Computed values

Task: estimate the WC result for O6RuSnSr2 (I4/m).
Answer: calculated band gap 0.00 eV

Task: estimate the optB88-vdW result for Al3B5N8 (Cm).
Answer: calculated band gap 3.48 eV

Q: What does HSE give for Cd5Hg2SeTe6 (Imm2)?
A: The calculated band gap is 0.94 eV.

Q: What does GGA-PBE give for CoCuAl2 (R3m) (+3% biaxial strain in the (10-10) plane, other dimensions held)?
A: The calculated band gap is 0.00 eV.

Task: estimate the GW (G0W0 from PBE) result for 3C-SiC (F-43m) (+3% uniaxial strain along [110]).
Answer: calculated band gap 1.93 eV
Measurements on unstrained SiC (3C, F-43m) find a band gap of 2.2 eV (298 K).

Q: What does GGA-PBEsol give for In5N2P3 (Cm) (-2% biaxial strain in the (11-20) plane)?
A: The calculated band gap is 0.00 eV.

Task: estimate the AM05 result for Ti5Co11 (P4mm) (+1.6% biaxial strain in the (100) plane).
Answer: calculated band gap 0.00 eV

Task: estimate the PBE0 result for Si3Sn (P-4m2) (-3% isotropic strain within the (001) plane).
Answer: calculated band gap 1.18 eV

Task: estimate the HSE result for HfZrSnSe6 (P3m1) (on the lattice of HfZrTiSe6) (remark: doubtful: the step to a band edge, which was taken from another method's bands, may not hold here).
Answer: calculated band gap 0.59 eV

Q: What does vdW-DF-cx give for O2SeSrTi (Pmm2)?
A: The calculated band gap is 1.19 eV.

Task: estimate the HSE06@PBE result for S7SeW4 (P3m1) (+2.4% biaxial (0001) strain at constant perpendicular cell length).
Answer: calculated band gap 0.97 eV

Q: What does PBE+D3(BJ) give for In2SSe (P3m1) (P3m1 atomic arrangement with 33% mixed pairs)?
A: The calculated band gap is 0.50 eV.

Q: What does B3LYP give for CuAu-ordered Ga2PAs (P-4m2)?
A: The calculated band gap is 2.35 eV.
Measurements on GaP0.5As0.5 (alloy, F-43m) find a band gap of 2.05 eV.

Task: estimate the rev-vdW-DF2 result for Li4Mg (C2/m) (-3% biaxial strain in the (001) plane).
Answer: calculated band gap 0.00 eV

Task: estimate the HSE06@PBE result for AlGaInP3 (Cm) (ε_[010] = -3%, uniaxial).
Answer: calculated band gap 2.01 eV

Q: What does HSE give for rock-salt CaS (Fm-3m) (at 1.5 GPa)?
A: The calculated band gap is 3.56 eV.
As measured, CaS (Fm-3m) at ambient pressure has a band gap of 4.41 eV.

Q: What does GLLB-SC give for MgZrF6 (Fm-3m) (at 10 GPa)?
A: The calculated band gap is 11.73 eV.

Q: What does r²SCAN give for GeNiPdSi (Pm) (ε = -3% along [100], all other strain components zero)?
A: The calculated band gap is 0.00 eV.

Task: estimate the PW91 result for Al2GaInO6 (R3).
Answer: calculated band gap 3.26 eV

Q: What does r2SCAN+rVV10 give for Ag4ClI3 (P3m1)?
A: The calculated band gap is 1.42 eV.

Task: estimate the GW (G0W0 from PBE) result for Mg2S6TiZr (R3).
Answer: calculated band gap 2.11 eV

Task: estimate the GGA-PBE result for Bi2CaMn (I-4m2).
Answer: calculated band gap 0.00 eV
When Bi2CaMn (P4/nmm) is measured, the band gap is 0 eV (a metal, no gap).

Q: What does rVV10+U give for CuO2Tl (R-3m)?
A: The calculated band gap is 0.00 eV.

Task: estimate the GW (G0W0 from PBE) result for LiBeSb (P63mc).
Answer: calculated band gap 1.22 eV

Q: What does GGA-PBE give for ReTe2 (Pa-3) (-0.8% biaxial strain in the (110) plane)?
A: The calculated band gap is 0.00 eV.

Q: What does GGA-PBE give for Ga2In2P3Sb (Cmm2) ([100], [010] shear strain component = +1.8%)?
A: The calculated band gap is 0.00 eV.

Q: What does GGA-PBE give for GeSi3Ti4 (P2/m) (+0.5% isotropic strain within the (001) plane)?
A: The calculated band gap is 0.00 eV.

Q: What does GW (G0W0 from LDA) give for S3SeSn2 (P3m1) (+1% isotropic strain within the (0001) plane)?
A: The calculated band gap is 0.97 eV.

Q: What does r²SCAN give for AlAs3Ga2 (P3m1) (+2.4% biaxial (0001) strain at constant perpendicular cell length)?
A: The calculated band gap is 0.77 eV.

Task: estimate the GW (G0W0 from PBE) result for zinc blende ClCu (F-43m) (ε = +2% along [001], all other strain components zero).
Answer: calculated band gap 1.64 eV
As measured, unstrained ClCu (F-43m) has a band gap of 3.3 eV (at the zone centre).

Task: estimate the GGA-PBEsol result for In5PdSn2 (Pmm2).
Answer: calculated band gap 0.00 eV

Task: estimate the r²SCAN result for AlC3Mo4 (P6_3/mmc) (ε = +3% along [11-20], all other strain components zero).
Answer: calculated band gap 0.00 eV